tetragonal CuInSe₄Si (I4̄) by MACE-MPA-0 (machine-learned potential) (remark: without LO-TO splitting) → highest optical phonon frequency at Γ 386 cm⁻¹
trigonal Hf₂Ru (P3̄m1) by HSE06 → mean atomic volume 18.4 Å³ per atom